Simulation summary

| compound | symmetry | theory | mean electron mass [m_e] |
|---|---|---|---|
| orthorhombic PS₂F | Pnna, no. 52 | r²SCAN+rVV10 | 1.10 |
| monoclinic Sr₂VS₄ | P2₁/m, no. 11 | r²SCAN+rVV10 | 12.00 |